harmonic transition-state theory on optB88-vdW//rev-vdW-DF2 predicts that CCHCH2CCCHCHC(a) → CCHCHCCCH2CC(a) + H(a) on the Ir(211) facet (remark: the same calculation in rev-vdW-DF2 missed its lab check on barriers) has a log₁₀ of the forward rate constant kf (s⁻¹) at 200 °C of 6.5, a log₁₀ of the forward rate constant kf (s⁻¹) at 300 °C of 7.9, a log₁₀ of the forward rate constant kf (s⁻¹) at 400 °C of 8.9 and a log10 of the reverse rate constant in s⁻¹ at 300 °C, per site at unit coverages of 5.2.
harmonic transition-state theory on r2SCAN+rVV10//rev-vdW-DF2 predicts that the reaction Al(C2H5)3F* → Al(C2H5)2F* + C2H5* on Al-terminated Al3Ti(110) (remark: the same calculation in rev-vdW-DF2 missed its lab check on barriers) has a log₁₀ of the forward rate constant kf (s⁻¹) at 200 °C of 7.5, a log₁₀ of the forward rate constant kf (s⁻¹) at 300 °C of 8.3, a log₁₀ of the forward rate constant kf (s⁻¹) at 400 °C of 8.8 and a log10 of the reverse rate constant in s⁻¹ at 300 °C, per site at unit coverages of 6.3.
harmonic transition-state theory on RPBE//rev-vdW-DF2 gives the reaction Pt(MeCp)(CH3)* → Pt(CH3)* + (MeCp)* on Si-terminated PtSi(011) (axes b < a < c) (remark: the saddle has no imaginary mode on a rigid slab) a log₁₀ of the forward rate constant kf (s⁻¹) at 200 °C of 11.5, a log₁₀ of the forward rate constant kf (s⁻¹) at 300 °C of 11.8, a log₁₀ of the forward rate constant kf (s⁻¹) at 400 °C of 12.0 and a log10 of the reverse rate constant in s⁻¹ at 300 °C, per site at unit coverages of 5.5.
harmonic transition-state theory on rev-vdW-DF2 gives the reaction CHOH* → HCO* + H* on Si-terminated MnP-type RhSi(011) (axes b < a < c) (remark: this method missed its lab check on barriers) a log₁₀ of the forward rate constant kf (s⁻¹) at 200 °C of 9.9, a log₁₀ of the forward rate constant kf (s⁻¹) at 300 °C of 10.5, a log₁₀ of the forward rate constant kf (s⁻¹) at 400 °C of 10.9 and a log10 of the reverse rate constant in s⁻¹ at 300 °C, per site at unit coverages of 6.4.
harmonic transition-state theory on rev-vdW-DF2 predicts that N(CH3)2 transfer from adsorbed Hf(N(CH3)2)4 to the Hf/N-terminated HfN(100) surface to leave adsorbed Hf(N(CH3)2)3 (remark: this method missed its lab check on barriers; the program warned about an electronic state) has a log₁₀ of the forward rate constant kf (s⁻¹) at 200 °C of 6.6, a log₁₀ of the forward rate constant kf (s⁻¹) at 300 °C of 7.8, a log₁₀ of the forward rate constant kf (s⁻¹) at 400 °C of 8.5, a log10 of the reverse rate constant in s⁻¹ at 300 °C, per site at unit coverages of 3.6 and a log10 of the fraction of gas-phase collisions with the surface that lead to reaction at 300 °C of 0.0.
harmonic transition-state theory on optB88-vdW//rev-vdW-DF2 gives the reaction SiH3Cl* → SiH2Cl* + H* on Si-terminated ZrSi2(021) (axes c < a < b) (remark: the same calculation in rev-vdW-DF2 missed its lab check on barriers; DFT didn't follow the whole path) a log₁₀ of the forward rate constant kf (s⁻¹) at 200 °C of 9.1, a log₁₀ of the forward rate constant kf (s⁻¹) at 300 °C of 9.7, a log₁₀ of the forward rate constant kf (s⁻¹) at 400 °C of 10.0, a log10 of the reverse rate constant in s⁻¹ at 300 °C, per site at unit coverages of 0.0 and a log10 of the fraction of gas-phase collisions with the surface that lead to reaction at 300 °C of -2.0.
harmonic transition-state theory on rev-vdW-DF2 gives Mo(NH2)Cl4* + H* → Mo(NH2)Cl3* + HCl* on the Mo/N-terminated β-Mo2N(001) surface (remark: this method missed its lab check on barriers; only an estimate, as no saddle converged) a log10(kf/s⁻¹) at 200 °C, per site at unit coverages of -4.4, a log10(kf/s⁻¹) at 300 °C, per site at unit coverages of -1.2, a log10(kf/s⁻¹) at 400 °C, per site at unit coverages of 1.0 and a log10 of the reverse rate constant in s⁻¹ at 300 °C, per site at unit coverages of 8.9.
harmonic transition-state theory on rev-vdW-DF2 gives the dissociation of adsorbed CH3CHCHC into adsorbed CH2CHCHC and adsorbed H on the Ru/Si-terminated (110) surface of CsCl-type RuSi (remark: this method missed its lab check on barriers) a log₁₀ of the forward rate constant kf (s⁻¹) at 200 °C of 4.0, a log₁₀ of the forward rate constant kf (s⁻¹) at 300 °C of 5.6, a log₁₀ of the forward rate constant kf (s⁻¹) at 400 °C of 6.7 and a log10 of the reverse rate constant in s⁻¹ at 300 °C, per site at unit coverages of 9.4.